DFT results

Within G0W0 with spin-orbit coupling, orthorhombic MgTe2O5 in Pbcn is found to have a computed band gap of 4.04 eV.
triclinic magnesium titanium nitride (Mg4TiN4) in P-1 was studied in DFT-HSE06, where its computed band gap equals 2.82 eV.
SiSeS in P21/c was studied in G0W0 with spin-orbit coupling, where its computed band gap equals 4.45 eV.
Within DFT-r2SCAN, Be15Sn16BP32 in P-4 is found to have a computed band gap of 0.00 eV.
SrB2S4 in P21/c was studied in r2SCAN+rVV10, where its computed band gap equals 3.06 eV.
Within DFT-r2SCAN, scheelite-type YVO4 is found to have a computed band gap of 3.18 eV. Experiment gives YVO4 (I41/amd) a band gap of 3.8 eV.
Within DD-r2SCANH with spin-orbit coupling, HfSnO4 in Cmmm is found to have a computed band gap of 5.21 eV.
Within DFT-r2SCAN, monoclinic gold oxide (AuO) in C2/m is found to have a computed band gap of 0.21 eV.